Computed values

| Compound | System | Theory | Effective coordination number (ECN) of Ti | Average bond length lav of Ti [Å] | Effective coordination number (ECN) of O | Average bond length lav of O [Å] |
|---|---|---|---|---|---|---|
| germanium and titanium co-doped Hf0.5Zr0.5O2, antipolar orthorhombic phase (Pbca), at 6.25% and 6.25% of cation sites, respectively | stress-free, one quasi-random Hf14Zr14Ge2Ti2O64 cell | r²SCAN+rVV10 | 6.0 | 2.018 | 3.3 | 2.110 |